According to MACE-MPA-0 (machine-learned potential), TiNi₃Si₂ (P-6m2) has a formation energy from the elements of -0.33 eV/atom.

At the r2SCAN level, CsMg2Zn2As3 (Pmmm) shows a formation energy from the elements of -0.64 eV/atom.